Simulation summary

TiNbC2 (P-6m2)
functional: DFT-LDA
energy of formation: -0.55 eV per atom

MgIrSb (F-43m)
functional: GGA-PBEsol
energy of formation: -0.35 eV per atom